Q: What does r2SCAN give for slip by 1/6[11-2] on (111) in Rh (Fm-3m) (under 3% compressive strain along the plane's normal, counting the work against that constant stress) (remark: not checked against measurements)?
A: The unstable stacking fault energy γ_usf with relaxation only normal to the slip plane is 597 mJ/m², the fraction of the full slip at which the generalized stacking fault energy peaks, relaxed only along the normal is 0.55, the ideal shear strength (atoms relaxed only normal to the slip plane) is 11.26 GPa and the generalized stacking fault energy (GSFE) at the end of the slip path, relaxed only normal to the fault plane is 241 mJ/m².

Task: estimate the r²SCAN-D4//PBE0-D3(BJ) result for the gas-phase reaction AlH3(NEtMe2) + HF → AlH2F(NEtMe2) + H2.
Answer: reaction enthalpy at 298 K -190.8 kJ/mol

Q: What does r2SCAN give for the point defect In_Nb in ferroelectric NbLiO3?
A: The closest indium–oxygen distance, charge state -1 is 2.07 angstrom, the Δr(In) from the lattice site, q = -1 is 0.11 angstrom, the closest indium–oxygen distance, charge state -2 is 2.07 angstrom and the Δr(In) from the lattice site, q = -2 is 0.05 angstrom.

Task: estimate the r²SCAN + spin-orbit coupling + Boltzmann transport with a constant mean free path result for cubic Laves phase Pd2Sr (crystal structure from r2SCAN) (remark: not checked against measurements).
Answer: three-axis average of the transverse orbital MR at a field-mean free path product of 100 T nm 1.3 %, three-axis average of the transverse orbital MR at a field-mean free path product of 1000 T nm 62 %, longitudinal orbital MR (three-axis average, field × mean free path = 100 T nm) 0.35 % and longitudinal orbital MR (three-axis average, field × mean free path = 1000 T nm) 7.7 %

Q: What does r2SCAN give for Al_In + H near the a-Al2O3/bixbyite-In2O3(001) interface (distance to interface 1: 3.7 Å, bixbyite In2O3 side) (remark: one site in one model; shallow levels aren't counted)?
A: The most stable charge state from the valence-band maximum to the conduction-band minimum of bixbyite In2O3 is 1 e.

Task: estimate the transition-state theory on optB88-vdW//r²SCAN+rVV10 result for the reaction Mo(CO)6 → Mo(CO)5* + CO at a full inhibitor layer of butyl(dimethylamino)dimethylsilane (bound by SiMe2(nBu)(NMe2) + H* → SiC6H15* + C2H7N; 2.1 per nm²) on amorphous SiO2 with 4.1 OH per nm² (1.45 nm² cell, gas at 10 Pa) (remark: not checked against measurements; one patch of a glass that a learned potential made; the slab has a lower form; with estimated vibrations).
Answer: Ea(from adsorbed state, 250 °C) in the Arrhenius rate law 1.61 eV, log10(k/s⁻¹) from the adsorbed state at 250 °C -3.4, log10 of the reverse rate constant in s⁻¹ at 250 °C 9.2 and log10 of the reactive sticking probability at 250 °C -15.0

Task: estimate the r²SCAN + T-matrix and Boltzmann transport result for the point defect N_O in bixbyite In2O3 (net charge +3, 2 unpaired e⁻, N relaxes away from the ideal site, 1E20 defects/cc, no scattering by free electrons or holes) (remark: this method missed its lab check on dopants that give free carriers; the defect's scattering is probably a little low; leaves out scattering by the defect's spin or reorientation; rough, as an atom is too loosely held to be harmonic).
Answer: lattice thermal conductivity at 300 K with defect scattering from force-constant changes only 8.38 W m⁻¹ K⁻¹

Task: estimate the r²SCAN+rVV10 result for adsorbed TiI4 on bare Mo(110) (molecular adsorbate, areal density 0.89 nm⁻²) (remark: partly dissociated, with a bond stretched by over 18%; at best metastable, as a reacted form is lower in r2SCAN+rVV10).
Answer: q_ads (Bader, net) -0.94 e and adsorbate-induced work function change -0.80 eV